Simulation summary

hydrogen-terminated silicon (111) with one Si-H bond per top-layer atom, etch step (*Si)Si(OH)3 + HF(g) → *SiH + SiF(OH)3(g) (HF breaking the last Si-Si back bond), 1.15 nm² surface cell
functional: transition-state theory on rev-vdW-DF2//r²SCAN+rVV10
remark: r2SCAN+rVV10 missed its lab check on barriers
log10 of the rate of crossing the barrier in s⁻¹ (from the gas at 1 Torr, per free site, 25 °C): -14.0
log10 of the rate of crossing the barrier in s⁻¹ (from the gas at 1 Torr, per free site, 250 °C): -7.2
log10 of the rate of crossing the barrier in s⁻¹ (from the gas at 1 Torr, per free site, 600 °C): -3.5
log10 of the rate constant of crossing the barrier in s⁻¹ (from the adsorbed state, 25 °C): -11.8
log10 of the rate constant of crossing the barrier in s⁻¹ (from the adsorbed state, 250 °C): -1.6
log10 of the rate constant of crossing the barrier in s⁻¹ (from the adsorbed state, 600 °C): 3.9